[r2SCAN] (110) Mg3ZrAu2 surface (space group Pmc21), 12.1 Å film: workfunction = 4.01 eV